Task: estimate the r²SCAN+rVV10 result for K2CeYSe4 (space group P2/m).
Answer: bulk over shear modulus 1.58, longitudinal sound speed 4.09 km/s, transverse sound speed 2.40 km/s, mean sound speed 2.66 km/s, Debye temperature 255 K and minimum lattice thermal conductivity 0.51 W/(m K)